Calculations on RbKSi2 (No. 195) with DD-r2SCANH with spin-orbit coupling yield an offset of the lowest direct gap above the band gap computed with DD-r²SCANH of 0.00 eV.

With r²SCAN, we obtain for a (310)-oriented Y2CrO6 surface (No. 15) (on: anion) a H adsorption energy at an anion site of -1.59 eV.

With r²SCAN, we obtain for a He interstitial defect (He(i)) in Y4Ir2N (No. 227) (remark: in a cell of 28 atoms) an interstitial helium binding energy of -1.60 eV and a volume occupied by a single inserted He atom of 2.8 Å3.

With r2SCAN+rVV10, we obtain for a (100)-oriented Ag3TaTe4 surface (No. 215) (remark: may be polar) a surface energy γ of 0.49 J/m2.